Computed values

| Crystal | Space group | Theory | Result |
|---|---|---|---|
| Ti₂Nb₂In | C2/m, monoclinic | DFT-r2SCAN | ρλ product along the least favorable axis 27.0 ×10⁻¹⁶ Ω m²; spin polarization of the current 32 % |
| YNi₂Si | Pnma, orthorhombic | DFT-r2SCAN | Fermi-level density of states 0.46 per eV per atom |